Calculated properties

Zn2O2F4 [C2/m] by r2SCAN+rVV10 => bulk over shear modulus 2.19, longitudinal sound speed 3.71 km/s, transverse sound speed 1.98 km/s, mean sound speed 2.21 km/s, Debye temperature 283 K, minimum lattice thermal conductivity 0.79 W/(m K)
C6H18I2N2 [P21/c] by HSE06 => computed band gap 5.52 eV
Hg2CdSe3 [Cc] by GW (G0W0 from HSE06) => computed band gap 0.47 eV
AlNaRb2O3 [C2/m] by r2SCAN => mean Bader basin volume (Rb) 24.5 Å³, mean Bader basin volume (Na) 9.5 Å³, mean Bader basin volume (Al) 3.7 Å³, mean Bader basin volume (O) 19.5 Å³